Compound	Case	Functional	Remark	E(solute at its most stable site on either fracture surface) − E(solute on a substitutional site in bulk Cu) [eV]
In dopant in an asymmetrical Σ9 [1-10] (111)/(-1-15) tilt grain boundary of FCC Cu	solute coverage of one atom per 1.00 nm²	DFT (r2SCAN)	not checked against measurements	-1.29